First-principles data

crystal, space group, functional, E_form [eV per atom]
CaNd2Te8Se2, #115, vdW-DF3-opt2, -0.93